r2SCAN run on W at the Σ7 (0001) twist GB in hcp Ru, substitutional at a Ru site 3.2 Å from the GB plane, one solute per 1.33 nm² (remark: this method missed its lab check) finished: segregation energy relative to a substitutional site in bulk Ru (negative = favorable segregation) = -0.04 eV